dissociation of adsorbed AlH(CH₃)₂ into adsorbed AlH(CH₃) and CH₃ on the Al/Co-terminated CoAl(110) surface bearing 6.6 CO per nm², simulation cell of 0.91 nm² in the surface plane
functional: optB88-vdW//rev-vdW-DF2
remark: this method puts whole depositions too far uphill
reaction energy with each species adsorbed separately: -0.20 eV

TaN (space group P-62m), C in an interstitial position (Cᵢ), C on the N site with the host atom pushed off it, p(CH₄) = p(H₂) = 1 bar, assuming no compound formation
functional: r2SCAN+rVV10 on rescaled r2SCAN geometries
remark: not checked against measurements; the lowest interstitial has a host atom off its site, which may take a high barrier to reach; in the undisturbed crystal it would dissolve less, bind to vacancies much more strongly and perhaps move faster
log10 of the carbon solubility (atoms per host atom) at 100 °C: -32.7
log10 of the carbon solubility (atoms per host atom) at 400 °C: -15.6
log10 of the carbon solubility (atoms per host atom) at 800 °C: -7.5